Within PET-OMAD-S (machine-learned potential), Rh2CuAl3 (P4/mmm, tetragonal) is found to have a compression modulus of 164 GPa.

Mg6ZnSe3Te4 (R3m, rhombohedral) was studied in PET-MAD-S 1.6 (machine-learned potential), where its compression modulus equals 42 GPa.

Within PBEsol, Pd5AgS (P4/mmm, tetragonal) is found to have a compression modulus of 174 GPa.

HgZnSe2 (I-42d) was studied in MACE-MPA-0+D3(BJ) (machine-learned potential), where its compression modulus equals 54 GPa.

Within PET-MAD-S 1.6 (machine-learned potential), Mg2Pt6C (Fm-3m, cubic) is found to have a compression modulus of 164 GPa.

Within r²SCAN, RhCu2Al4 (Cmmm, orthorhombic) is found to have a compression modulus of 141 GPa.

Within PET-OMat-S (machine-learned potential), SrCoSi (P4/nmm, tetragonal) is found to have a compression modulus of 20 GPa.

Sc3GaC (P63/mmc) was studied in PBEsol, where its compression modulus equals 75 GPa.

Within PBEsol, W2Co3Cu (R-3m) is found to have a compression modulus of 294 GPa.

YFClI (R3m, rhombohedral) was studied in r2SCAN+D3(BJ), where its compression modulus equals 31 GPa.

CaInN (P4/nmm, tetragonal) was studied in PET-OMAD-S (machine-learned potential), where its compression modulus equals 76 GPa.

Ca2MgSbBi (Cmc21) was studied in PET-OMAD-S+D3(BJ) (machine-learned potential), where its compression modulus equals 39 GPa.

Within PET-OMat-S (machine-learned potential), HfTa5C6 (P-3m1, trigonal) is found to have a compression modulus of 298 GPa.

TiNbAu (P4/nmm) was studied in SevenNet-l3i5 (machine-learned potential), where its compression modulus equals 134 GPa.

Hf2CS (R3m) was studied in PBEsol, where its compression modulus equals 190 GPa.

BaCa5HfO8 (Immm) was studied in MACE-MPA-0 (machine-learned potential), where its compression modulus equals 93 GPa.

ZrCuGaAl (Pmmm) was studied in PET-OMAD-S (machine-learned potential), where its compression modulus equals 108 GPa.

Within PBEsol, WNi2 (P6/mmm, hexagonal) is found to have a compression modulus of 281 GPa.

Within r²SCAN, Ti4Ir3PtGe4 (P-43m) is found to have a compression modulus of 174 GPa.

V2Ru3Ir3 (P-6m2, hexagonal) was studied in PBEsol, where its compression modulus equals 332 GPa.

Within SevenNet-0 (machine-learned potential), ordered Ta0.25Nb0.75Pd (I4/mmm, tetragonal) is found to have a compression modulus of 198 GPa.

Mn3Ni (Pm-3m, cubic) was studied in optB86b-vdW (remark: doubtful), where its compression modulus equals 283 GPa.

Within PET-OMat-S (machine-learned potential), Mg2Pd3Sn (P-3m1, trigonal) is found to have a compression modulus of 102 GPa.

Within MACE-MPA-0 (machine-learned potential), ordered Mg0.25Cd0.5Zn0.25O (R3m, rhombohedral) is found to have a compression modulus of 100 GPa.

Within MACE-MPA-0 (machine-learned potential), Ni2PdGe (P4/mmm) is found to have a compression modulus of 183 GPa.

Ge7S5Se2 (R-3m) was studied in PBEsol, where its compression modulus equals 70 GPa.

Within CAM-B3LYP, Li2MgThTe4 (P2/m, monoclinic) is found to have a compression modulus of 32 GPa.

Within MACE-MPA-0 (machine-learned potential), BeCd3Se2Te2 (Fmm2) is found to have a compression modulus of 43 GPa.

La2GaTe (P4/mmm) was studied in PBEsol, where its compression modulus equals 57 GPa.

Hf3Al2B4 (R32, rhombohedral) was studied in PBEsol, where its compression modulus equals 183 GPa.

Within PET-OMat-S (machine-learned potential), RhNi2Al3 (P4/mmm, tetragonal) is found to have a compression modulus of 168 GPa.

Ba2RuInO6 (Fm-3m, cubic) was studied in MACE-MPA-0 (machine-learned potential) (remark: not the ground state), where its compression modulus equals 131 GPa.